Computed values

r2SCAN run on W24AsN47 (space group P1), (001) surface (remark: may be polar) finished: surface energy γ = 1.46 J/m²
r2SCAN run on orthorhombic Ga2N4SnZn (space group Pmn21, orthorhombic), (2 1 0) surface plane finished: surface energy γ = 1.69 J/m²
r2SCAN+rVV10 run on LiAuIn2 (space group Fm-3m), (111) surface (remark: perhaps lowered by a distortion) finished: surface energy γ = 0.60 J/m²
r2SCAN run on tetragonal Al6CaPd (space group P4/mmm, tetragonal), (1 1 2) surface plane finished: surface energy γ = 1.20 J/m²
r2SCAN run on cubic As4Ni4Zn5 (space group P-43m, cubic), (3 1 0) surface plane, spin polarization neglected finished: surface energy γ = 0.73 J/m²
r2SCAN run on tetragonal Hf2O8VY (space group I-42m, tetragonal), (1 1 2) surface plane finished: surface energy γ = 1.38 J/m²
r2SCAN+rVV10 run on BaB2O4 (space group R3c), (0001) surface finished: surface energy γ = 0.46 J/m²
r2SCAN run on tetragonal BeCdP4Sn2 (space group I-4, tetragonal), (1 2 1) surface plane finished: surface energy γ = 0.78 J/m²
r2SCAN+rVV10 run on Tl2Se3 (space group R-3m), (10-11) surface finished: surface energy γ = 0.34 J/m²
r2SCAN run on tetragonal As2Ni4Sc (space group P42/mnm, tetragonal), (2 1 0) surface plane, spin polarization neglected finished: surface energy γ = 1.59 J/m²
r2SCAN run on hexagonal CrN4VZr2 (space group P63/mmc, hexagonal), (10-13) surface plane finished: surface energy γ = 1.52 J/m²
r2SCAN run on DyVO4 (space group I41/a), (112) surface finished: surface energy γ = 1.07 J/m²
r2SCAN run on tetragonal Ge3MoZr4 (space group I4/mcm, tetragonal), (3 1 0) surface plane finished: surface energy γ = 1.96 J/m²
r2SCAN run on tetragonal GeNbSb (space group P4/nmm, tetragonal), (0 0 1) surface plane finished: surface energy γ = 0.94 J/m²
r2SCAN run on Sr2CoTaO6 (space group Cm), (11-3) surface finished: surface energy γ = 1.17 J/m²
r2SCAN run on trigonal C3Hf4O2 (space group P-3m1, trigonal), (0001) surface plane finished: surface energy γ = 0.03 J/m²
r2SCAN run on LaOI (space group I4/mmm), (001) surface finished: surface energy γ = 0.01 J/m²
r2SCAN run on monoclinic Al2Se3 (aluminum selenide) (space group Cc, monoclinic), (0 1 0) surface plane finished: surface energy γ = 0.42 J/m²
r2SCAN run on LaGeAsO6 (space group P312), (11-20) surface finished: surface energy γ = 1.11 J/m²
r2SCAN run on monoclinic B13C3Lu4Mn4 (space group Pm, monoclinic), (1 0 2) surface plane finished: surface energy γ = 2.76 J/m²
r2SCAN run on majindeite (Mg2Mo3O8), (10-13) surface plane (remark: may be polar) finished: surface energy γ = 1.46 J/m²
r2SCAN+rVV10 run on PtTcP8F24 (space group P-43m), (111) surface (remark: perhaps lowered by a distortion) finished: surface energy γ = 0.12 J/m²
r2SCAN+rVV10 run on CuMgGaSe3 (space group Cc), (101) surface finished: surface energy γ = 0.60 J/m²
r2SCAN+U run on rhombohedral Al2GeNiO6 (space group R3, rhombohedral), (2-1-16) surface plane finished: surface energy γ = 1.82 J/m²